Formula, Method, Remark, "Terrace migration energy for hopping, upper terrace [eV]", "Migration barrier along the step bottom, by hopping [eV]", "Activation energy for hopping down over the step edge, starting at the upper edge [eV]", Ehrlich–Schwöbel barrier via hopping (saddle-point energy at the step minus that on the terrace) [eV], "Activation energy for step descent via the exchange mechanism, starting at the upper edge [eV]", "ΔE_ES for the exchange mechanism, E_TS(descent) − E_TS(terrace) [eV]"
a single Zr adatom at an A step (with a square microfacet) of Re(0001), r²SCAN+rVV10, this method missed its lab check on barriers, 0.132, 0.146, 0.746, 0.836, 0.824, 0.913